First-principles data

compound, symmetry, functional, result
Au5Ge2Bi2, C2/m, r²SCAN, DOS at E_F 0.31 per eV per atom
C₈H₁₀CuN₈O₆, P-1, r2SCAN+rVV10, average QTAIM atomic volume of Cu 10.4 Å^3; average QTAIM atomic volume of C 8.8 Å^3; average QTAIM atomic volume of O 15.1 Å^3; average QTAIM atomic volume of N 12.4 Å^3; average QTAIM atomic volume of H 4.7 Å^3